DFT results

[DD-RSH-CAM] CuAu-I GaAlAs₂, O interstitial, ordered alloy (remark: a further charge may be stable; a lower state may be missing; this method missed its lab check): most positive stable charge = 0.00 e, lowest stable charge state q = -2 e